Computed values

* Ti$_3$TaFe$_2$ (P4/mmm): DFT-r2SCAN magnon bandwidth 394 meV